Simulation summary

diffusion of the pair of substitutional S and a vacancy on Sc sites along the Σ5 (310)[001] symmetric tilt grain boundary in L12 Al3Sc by r2SCAN meta-GGA (remark: not checked against measurements; a path might leave an antisite behind; may depend on the cell's width; a lower path may exist) → minimum migration barrier over directions, relative to the bulk value -0.91 eV, migration barrier in the easiest direction minus the bulk's, plus the segregation energy -2.71 eV